Simulation summary

bixbyite indium oxide, substitutional Ni on the In site, charge -1, spin 1, on the In site with 6 O at a mean 2.18 Å, about S6 symmetry, nucleus: Ni with 6 O at 2.15 Å, part of the defect and with the most spin by HSE06 hybrid DFT (remark: transition-metal guests' couplings missed their lab check; much of the isotropic part may be the PAW potential's error; the orbital term is left out, and may be large) -> isotropic ⁶¹Ni hyperfine coupling a 73.8 MHz
W substituted at the Ta position in non-crystalline TaB2, average over sites by r2SCAN meta-GGA (remark: a learned potential made the glass) -> Bader charge of W 0.91 e, Bader volume of W 13.7 Å³, magnetic moment of W 0.0 μB, distance from W to its nearest atom 2.20 Å
cuprite cuprous oxide, substitutional F on the O site by r2SCAN meta-GGA -> unpaired electrons (charge +1) 0.0, unpaired electrons (charge 0) 1, unpaired electrons (charge -1) 0.0, local moment on the F atom (charge 0, in its PAW sphere) 0.06 μB
a-InGaZnO4, Ga atom (neighbours O at 1.89, 1.97, 1.98 and 2.04 Å; H at 1.57 Å; nearest metal Zn at 2.67 Å; 1.57 Å from the defect) at interstitial H (charge -1; as H on metal; nearest metals Ga at 1.6 Å, In at 2.5 Å, In at 2.8 Å, In at 3.1 Å and Ga at 3.2 Å) by LAK on r²SCAN geometries (remark: such values missed their lab check; a learned potential made the glass; usually not the lowest form at this charge) -> quadrupole coupling C_Q of ⁷¹Ga -27.9 MHz, field-gradient asymmetry η 0.55
ZrO2(-111) (monoclinic, clean surface), surface Zr atom (bonded to 6 O, and to O of the adsorbate; 1.4 Å below the adsorbate-free surface's top heavy atom) beside intact adsorbed MoO2Cl2, surface coverage 0.75 nm⁻² by PBEsol ΔSCF on r²SCAN+rVV10 geometries (remark: its lab check passed, but had no case like this; its calibration, in a metal, may not carry over; at best metastable, as a reacted form is lower; less sure for a transition metal in a compound) -> core-level Zr 3d5/2 binding energy (from the vacuum level of the adsorbate-free surface, calibrated to one measured line) 186.35 eV
amorphous 2:1:2 indium-gallium-zinc oxide, metal with a share of the trapped electrons at interstitial H (charge -1; with two electrons trapped on metals) by HSE06 on r²SCAN geometries (remark: such values missed their lab check; a learned potential made the glass; some sites may ionize in a larger cell; most sites include a lasting rearrangement of the glass; most sites are probably less stable than at charge +1) -> size of the quadrupole coupling C_Q of ⁶⁷Zn (mean over 9 sites where that is Zn) 21.8 MHz, size of the quadrupole coupling C_Q of ⁶⁷Zn (lowest of 9 sites where that is Zn) 12.2 MHz, size of the quadrupole coupling C_Q of ⁶⁷Zn (highest of 9 sites where that is Zn) 32.8 MHz, scatter (1σ) of the size of the quadrupole coupling C_Q of ⁶⁷Zn (over 9 sites where that is Zn) 6.9 MHz
bare anatase TiO2(101), etch step (*Cl)2(*O)(*OH)TiCl2 → the surface without it + TiCl4(g) (TiCl4 leaving; once the site has reacted with 4 HCl), 1.16 nm² cell by rev-vdW-DF2//r²SCAN+rVV10 (remark: not checked against measurements) -> reaction energy (to the separated products) 1.38 eV, reaction energy (to the adsorbed products, before desorption) 0.88 eV, desorption energy of the gaseous product 0.50 eV
amorphous 10:1:1 indium-gallium-zinc oxide, O atom (bonded to 3 In; 2.45 Å from the defect) at an O vacancy holding one H (charge -1; as H on metal; the missing O was bonded to 4 In; nearest metals In at 2.2 Å, In at 2.4 Å, In at 2.5 Å, In at 2.6 Å and In at 2.6 Å) by r2SCAN meta-GGA (remark: such values missed their lab check; a learned potential made the glass; it may ionize in a larger cell; metals trap two of the electrons, and in HSE06 such forms are almost never as stable as charge +1) -> quadrupole coupling C_Q of ¹⁷O 4.09 MHz, field-gradient asymmetry η 0.48
h-BN [P63/mmc], interstitial H, at the measured lattice, charge +1, C3v symmetry, local vibrational mode: the only one, mainly a stretch of N-H by r2SCAN meta-GGA -> harmonic wavenumber 3173 cm-1, harmonic wavenumber (D in place of the defect's H) 2311 cm-1, harmonic wavenumber (¹⁵N in place of ¹⁴N at an N 1.04 Å from the defect's H) 3167 cm-1
CH2CHCH on O-precovered Rh(111) (9.9 O/nm²), in-plane cell area 1.01 nm² by optB88-vdW//rev-vdW-DF2 (remark: the same calculation in rev-vdW-DF2 missed its lab check on clean surfaces; the layer rearranges into a higher form than its reference, and a lower one may exist; the search may have missed a lower arrangement of the layer) -> formation energy (against CH4(g) and H2(g)) 3.62 eV, change in adsorption energy from the clean surface (positive if weaker) 1.29 eV
gaseous Mo(NtBu)2Me2⁺, doublet, cation of: bis(tert-butylimido)dimethylmolybdenum by ωB97X-D3(BJ) -> Hirshfeld charge on the Mo atom 0.83 e, Hirshfeld charge on each tert-butylimido ligand 0.14 e, Hirshfeld charge on each methyl ligand -0.05 e, Hirshfeld spin population on the Mo atom -0.21, Hirshfeld spin population on each tert-butylimido ligand 0.60, Hirshfeld spin population on each methyl ligand 0
amorphous oxide of In and Ga in the atomic ratio 1:5, O atom (bonded to 1 In and 3 Ga; 2.52 Å from the defect) at an O vacancy (charge +2; the missing O was bonded to 2 In and 2 Ga; nearest metals Ga at 2.0 Å, In at 2.4 Å, In at 3.0 Å, Ga at 3.1 Å and In at 3.3 Å) by LAK on r²SCAN geometries (remark: such values missed their lab check; a learned potential made the glass; includes a lasting rearrangement of the glass) -> quadrupole coupling C_Q of ¹⁷O 4.27 MHz
gaseous AsHCl2, name: dichloroarsine by ωB97M-V//ωB97X-D3(BJ) -> change in the cation's energy on relaxing from the neutral's geometry -0.38 eV
the aqueous cleavage of the In-O bond of In(OH)2(H2O)-OGa(OH)2(H2O) (a cluster model of an oxide of In, Ga, Zn or Sn, such as IGZO or ITO) by H2O2 (keeping its O-O bond), 3 further explicit waters, etchant at 1 mol/L, a path on which the metal first binds the new group by ωB97M-V/C-PCM//B3LYP-D4 (remark: this method missed its lab check; the metal has fewer neighbors than in many solids, so may react far more easily than its film; the metal may hold too few waters; ωB97M-V's barriers on metals are below measured ones; forms with a further bridge, which can be much lower, were left out) -> Gibbs energy barrier at 25 °C (largest rise from the reactants or any minimum reached first) 58.3 kJ/mol, log10 of the Eyring rate per bond in s⁻¹ (25 °C, 1 mol/L of etchant) 2.6
HfAl2O5 (amorphous), reaction Hf-O + HF → Hf-F + H-O of one molecule with one Hf-O bond, for one 2.23 Å Hf–O linkage taken as typical, its attacked Hf having 5 bonds to O and its outgoing O having 1 to Al and 2 to Hf, at 100° and 140° to the linkage by PBE0-D3(BJ) on r²SCAN+rVV10 geometries (remark: a learned potential made the glass) -> calculated gap of the cell at Γ (before the molecule comes) 6.57 eV
polar orthorhombic (Pca21) HfO2 with Y on 6.25% of the cation sites and Ta on 6.25% of the cation sites, (001) film at +2% biaxial strain, one quasi-random Hf28Y2Ta2O64 cell, single domain, axis 1 the long one and 3 along the polarization as counted from fluorite by r²SCAN+rVV10 -> clamped-ion piezoelectric constant e33 0.58 C/m², internal-strain part of the piezoelectric constant e33 -2.70 C/m², clamped-ion elastic constant C33 432 GPa
gaseous GaCl2(OCH2CF3) by PBE0-D3(BJ) -> dipole moment 1.61 D, HOMO energy -9.19 eV, calculated HOMO-LUMO gap 7.34 eV, zero-point energy 132.2 kJ/mol, standard entropy at 298 K 439 J/(mol K), harmonic wavenumber of the strongest infrared band 1213 cm-1
clean Ir(111), C atom (in C3H9AlN; bonded to 3 H and N; one of 3 alike) of reacted AlH3(NMe3) (split into C3H9AlN (on Ir) and 3 × H (on Ir)), surface coverage 0.98 nm⁻² by RPBE ΔSCF on r²SCAN+rVV10 geometries (remark: not checked against measurements; other products may be lower; the hole is probably overscreened in this small cell; a charge-transfer final state, so the main line may lie higher) -> core-level C 1s binding-energy shift (relative to C bonded to 3 H and N in gaseous AlH3(NMe3), after adding the adsorbate-free surface's work function) 0.89 eV
4H-SiC(0001) surface with one OH on every topmost Si atom, after substitution of F for 3.1 OH per nm², reaction OH(surface) + 1/2 F2(g) → F(surface) + 1/2 O2(g) + 1/2 H2(g), surface area of 0.98 nm² per cell by HSE06//r²SCAN+rVV10 (remark: r2SCAN+rVV10 missed its lab check on metals; on the hexagonally stacked one of this polytype's two terraces; the starting surface has a lower form) -> mean reaction energy (from zero up to this coverage) -0.56 eV
perovskite phase of BaSnO3, (001) epilayer with +1% biaxial strain, sp. gr. P4/mmm, pseudocubic a ≤ b by PBEsol on r²SCAN+rVV10 geometries (remark: not checked against measurements) -> mean Born effective charge of O along a -2.41 e, mean Born effective charge of O along b -2.41 e, mean Born effective charge of O along c -2.40 e
calcium-doped tetragonal HfO2 (space group P42/nmc) with Ca on 3.12% of its cation sites and compensating vacancies on 1.56% of its O sites, lattice-matched to the polar phase's (001) plane under -3% biaxial strain, own minimum-energy orientation, cation disorder from a single Hf31CaO63 SQS by DFT (PBEsol) (remark: the same calculation in r2SCAN+rVV10 missed its lab check) -> mean static permittivity (at fixed strain) 59.7, static permittivity normal to the film (at fixed strain, with its fourfold axis along the film's normal) 19.2, lowest principal static permittivity (at fixed strain) 19.1, middle principal static permittivity (at fixed strain) 61.1, highest principal static permittivity (at fixed strain) 99.1
zinc blende SiGe, Zn interstitial migration, an ordered alloy, path: the lowest for long-range travel, charge +2 by r2SCAN meta-GGA (remark: a rival form or path lies close; not checked against measurements) -> lowest principal value of the saddle's elastic dipole less the ground state's orientation average (positive if it expands the crystal) 0.9 eV, middle principal value of the saddle's elastic dipole less the ground state's orientation average (positive if it expands the crystal) 2.4 eV, highest principal value of the saddle's elastic dipole less the ground state's orientation average (positive if it expands the crystal) 2.4 eV
clean RuAl(110) surface, Mo atom (bonded to 5 Cl, and to Al of the surface) of intact adsorbed MoCl5, surface coverage 1.00 nm⁻² by RPBE ΔSCF on r²SCAN+rVV10 geometries (remark: not checked against measurements; at best metastable, as a reacted form is lower; about the mean of a spin-split line; less sure for a transition metal in a compound) -> core-level Mo 3d5/2 binding-energy shift (relative to Mo bonded to 6 C in gaseous hexacarbonylmolybdenum, after adding the adsorbate-free surface's work function) -1.54 eV
B-tantalum pentoxide [C2/c], substitutional Na on the Ta site by r2SCAN meta-GGA (remark: this charge state isn't settled) -> distance from the Na atom to its nearest neighbour, O (charge +4) 2.20 Å, displacement of the Na atom from the lattice site (charge +4) 0.95 Å, distance from the Na atom to its nearest neighbour, O (charge 0) 2.15 Å, displacement of the Na atom from the lattice site (charge 0) 0.18 Å, distance from the Na atom to its nearest neighbour, O (charge -1) 2.16 Å, displacement of the Na atom from the lattice site (charge -1) 0.26 Å